Computed values

La2Rh2Ag (P2/m), biaxial ε∥ = -2.4%, (001) plane; r²SCAN; distance from lanthanum to the furthest atom in its first coordination sphere 2.796 Å; perpendicular strain ε⊥ along the (001) normal 1.812 %
NbPtS3Se (P3m1); rVV10; formation energy per atom -0.54 eV atom⁻¹
MgCd2ZnTe4 (R3m); MACE-MPA-0 (machine-learned potential); VRH shear modulus G 13.26 GPa; Hill-averaged Young's modulus 35.43 GPa; C11 56.71 GPa; C12 26.47 GPa; C13 22.78 GPa; C33 66.24 GPa
AgRhCuSi (F-43m); r²SCAN; theoretical density 9.302 g/cm^3; average nearest-neighbor distance ⟨dNN⟩ 2.598 Å; cell length a 5.999 Å; average distance from the Ag site to its 8 nearest neighbors 2.598 Å
Mg2GaSi (Amm2); r²SCAN; average volume per atom 19.2 Å3/atom
TiWS2Se2 (P-3m1), at 6 gigapascals; GFN1-xTB (tight binding); density of electronic states g(E) within roughly 0.2 eV on either side of the Fermi level 0.826 states/eV per atom
Ti2CN4 (P-3m1); LDA; C13 145.9 GPa; C33 408.4 GPa; C44 8.10 GPa; isotropic Poisson ratio (VRH) 0.441; polycrystalline longitudinal elastic wave velocity vl 7.757 km s⁻¹; aggregate shear-wave velocity VS 2.530 km s⁻¹
Cd3ZnSTe3 (Amm2); r²SCAN; orientationally averaged effective hole mass (harmonic average) 0.201 m₀
InGaN2 (Pmn21); GFN1-xTB (tight binding); average volume per atom 14.9 Å3/atom
HgZrF6 (R-3); PET-MAD-S 1.6 (machine-learned potential) (remark: doubtful: it relaxed to a cell whose proportions differ from the given one's by over 8%); K0 10 GPa
LiAgGa2Se4 (I-42m); BEEF-vdW; formation energy per atom -0.67 eV atom⁻¹
CsInO2 (R-3m); HSE06+BSE; n at 589 nm including e–h interaction 2.159
Cd4Zn2Se3STe2 (C2); GLLB-SC; calculated Eg^dir 1.165 eV
InGa2N2As (Imm2), biaxial ε∥ = +0.75%, (001) plane; PBEsol; average volume per atom 16.0 Å3/atom
NaRhS2 (P-3m1), +2% strain along [11-20], no Poisson relaxation; PBEsol (remark: doubtful); static dielectric constant 14.2
ZrPd (P4/nmm); PBEsol; density of electronic states g(E) within roughly 0.2 eV on either side of the Fermi level 0.842 states/eV per atom; VRH shear modulus G 50.04 GPa; Hill-averaged Young's modulus 133.9 GPa; C11 169.8 GPa; C12 132.5 GPa; C13 106.5 GPa
In4GaPAs4 (Imm2), [010] axis strained uniaxially by -1.6%; r²SCAN (remark: without LO-TO splitting); ω_max(Γ) 322 cm⁻¹
AlGa3N2Sb2 (P3m1); HSE06; average volume per atom 18.3 Å3/atom
wurtzite BP, [0001] axis strained uniaxially by +1.6%; GFN1-xTB (tight binding); strain-induced change in total energy 3.795 meV/atom; uniaxial stress (+ tensile, − compressive) 6.247 GPa
NbWPd2 (Pmmm); RPA@r2SCAN; formation energy per atom -0.12 eV atom⁻¹
Sn3Si5 (P-43m); vdW-DF-cx; minimum optical phonon frequency ω_min at the Γ point (imaginary modes negative) 61.28 cm⁻¹
GaCu3 (Pm-3m); PBEsol; formation energy per atom -0.12 eV atom⁻¹
ThSe2Cl2 (C2/m); HSE06+D3(BJ); average volume per atom 28.0 Å3/atom
spinel MgTi2O4, [001] axis strained uniaxially by -1%; PET-MAD-S 1.6 (machine-learned potential) (remark: without LO-TO splitting); ω_max(Γ) 618 cm⁻¹